Calculated properties

Task: estimate the DFT-r2SCAN result for a neutral missing Al atom (site 2 of 2) in Sc-Ga-Al compound Sc12GaAl3 in P4/mmm (32-site supercell, all Δμ = 0 relative to the elemental phases).
Answer: defect formation energy 3.72 eV

Q: What does DFT-PBEsol give for Ga substituting for Si (site 3 of 5) in Ge2Si9C in Cm (1 in 36) (remark: doubtful: the k-points may have missed a band edge, or a crossing of bands)?
A: The calculated widest gap near the Fermi level is 0.221 eV.